First-principles data

compound & symmetry & method & volume [Å³ per atom] \\
\hline
Mg2Si2AsP3 & C2 & DFT (PBEsol) & 21 \\